{"compound": "Li2ThTl2S4", "space_group": "C2/m", "system": "Sb_S (next to 1 Li), 1 in 16", "method": "r²SCAN+rVV10", "remark": "doubtful: it includes the strain energy of another functional's geometry", "substitution energy [eV]": 3.46}
{"compound": "CsC2O2", "space_group": "C2/m", "system": "N_C, 1 in 16", "method": "r²SCAN+D3(BJ)", "substitution energy [eV]": 2.05}
{"compound": "CoTeS", "system": "Se_S in a sheet, 1 in 12", "method": "LDA", "remark": "doubtful: it includes the strain energy of another functional's geometry", "substitution energy [eV]": 0.26}
{"compound": "MgP2H10O10", "space_group": "P-1", "system": "Ge_P, 1 in 4", "method": "optB88-vdW", "remark": "doubtful: it includes the strain energy of another functional's geometry", "substitution energy [eV]": 3.66}
{"compound": "Mg7Y3Ru", "space_group": "P63/mmc", "system": "La_Y, 1 in 12", "method": "PET-OMat-S (machine-learned potential)", "substitution energy [eV]": -0.05}
{"compound": "Y2AuAg3", "space_group": "P4mm", "system": "Sr_Y (next to 6 Ag and 4 Au), 1 in 8", "method": "AM05", "remark": "doubtful: it includes the strain energy of another functional's geometry", "substitution energy [eV]": 1.06}
{"compound": "CsRbZn2P2", "space_group": "P-3m1", "system": "Ba substituting for Cs, 1 in 4", "method": "LDA", "substitution energy [eV]": -0.38}
{"compound": "hexagonal Cr2N", "system": "In_Cr, 1 in 18", "method": "HSE06", "remark": "doubtful: it includes the strain energy of another functional's geometry", "substitution energy [eV]": 1.69}
{"compound": "TaIrSi", "space_group": "Pnma", "system": "Hf substituting for Ta, 1 in 8", "method": "PBEsol", "substitution energy [eV]": -0.83}
{"compound": "KAgCO3", "space_group": "Ibca", "system": "F_O (4-fold site), 1 in 12", "method": "PBEsol", "substitution energy [eV]": 1.23}
{"compound": "SrNi2Si2N", "space_group": "I4/mmm", "system": "Ca substituting for Sr, 1 in 5", "method": "r²SCAN+SOC", "remark": "doubtful: it includes the strain energy of another functional's geometry", "substitution energy [eV]": -0.07}
{"compound": "A15 Nb3Au", "system": "Ir_Nb, 1 in 24", "method": "vdW-DF-cx", "remark": "doubtful: it includes the strain energy of another functional's geometry", "substitution energy [eV]": -0.53}
{"compound": "CuAu-ordered CuInS2", "space_group": "P-4m2", "system": "Hf substituting for In, 1 in 8", "method": "MACE-MPA-0 (machine-learned potential)", "substitution energy [eV]": -1.71}
{"compound": "InGa2Al3P6", "space_group": "P1", "system": "Ge_Ga, 1 in 6", "method": "LDA", "remark": "doubtful: it includes the strain energy of another functional's geometry", "substitution energy [eV]": 1.48}
{"compound": "Au9CuIn2", "space_group": "P4/mmm", "system": "Pt substituting for Au (site 3 of 4), 1 in 18", "method": "MACE-MPA-0 (machine-learned potential)", "substitution energy [eV]": -0.34}
{"compound": "Ga3AlSb4", "space_group": "P-4m2", "system": "In_Ga (site 1 of 2), 1 in 12", "method": "r²SCAN+SOC", "substitution energy [eV]": 0.10}
{"compound": "Cd6S4SeTe", "space_group": "R3", "system": "Hg_Cd (next to 3 S and 1 Se), 1 in 12", "method": "MACE-MPA-0+D3(BJ) (machine-learned potential)", "substitution energy [eV]": 0.90}
{"compound": "BeSe", "space_group": "P4/nmm", "system": "I_Se, 1 in 16", "method": "PET-OMat-S+D3(BJ) (machine-learned potential)", "substitution energy [eV]": 1.27}
{"compound": "Hf3TiSe6Te2", "space_group": "P2/m", "system": "Sb_Se (next to 3 Hf), 1 in 24", "method": "HSE06+D3(BJ)", "substitution energy [eV]": 2.60}
{"compound": "Cu2HgSiS3Te", "space_group": "Cm", "system": "Sb_Si, 1 in 4", "method": "r²SCAN+D3(BJ)", "remark": "doubtful: it includes the strain energy of another functional's geometry", "substitution energy [eV]": 1.91}
{"compound": "AgSbS", "space_group": "Pnma", "system": "N_S, 1 in 8", "method": "r2SCAN", "substitution energy [eV]": 2.84}
{"compound": "SnGe6Si9", "space_group": "Pm", "system": "Pb_Si (site 1 of 9), 1 in 18", "method": "MS-B86bl", "remark": "doubtful: it includes the strain energy of another functional's geometry", "substitution energy [eV]": 1.13}
{"compound": "In5Ga2As7", "space_group": "P1", "system": "Ge_As (site 7 of 7), 1 in 14", "method": "SevenNet-0 (machine-learned potential)", "substitution energy [eV]": 0.61}
{"compound": "reidite (ZrSiO4)", "space_group": "I41/a", "system": "S substituting for O, 1 in 16", "method": "SevenNet-l3i5 (machine-learned potential)", "substitution energy [eV]": 5.20}
{"compound": "CV2", "space_group": "P-3m1", "system": "Ge_C, 1 in 9", "method": "r2SCAN", "substitution energy [eV]": 4.92}
{"compound": "2H-NbS2", "space_group": "P63/mmc", "system": "Ga substituting for Nb, 1 in 8", "method": "rev-vdW-DF2", "substitution energy [eV]": 3.97}
{"compound": "Ga8PAs7", "space_group": "I-42m", "system": "Pb_Ga (next to 3 As and 1 P), 1 in 16", "method": "r2SCAN", "remark": "doubtful", "substitution energy [eV]": 2.00}
{"compound": "C15 NbCo2", "space_group": "Fd-3m", "system": "Si substituting for Co, 1 in 16", "method": "PET-OMat-S (machine-learned potential)", "substitution energy [eV]": -1.68}
{"compound": "HfAuN", "space_group": "R-3m", "system": "Cu_Au, 1 in 8", "method": "vdW-DF2", "substitution energy [eV]": 1.02}
{"compound": "MnNi3", "space_group": "P63/mmc", "system": "Cd substituting for Mn, 1 in 6", "method": "OFR2", "remark": "doubtful: it includes the strain energy of another functional's geometry", "substitution energy [eV]": 1.12}
{"compound": "cubic BaZrO3", "space_group": "Pm-3m", "system": "Ir_Zr, 1 in 8", "method": "r²SCAN-L", "remark": "doubtful: it includes the strain energy of another functional's geometry", "substitution energy [eV]": 8.70}
{"compound": "pyrite PtN2", "system": "Ir_Pt, 1 in 8", "method": "LDA", "remark": "doubtful: it includes the strain energy of another functional's geometry", "substitution energy [eV]": 0.37}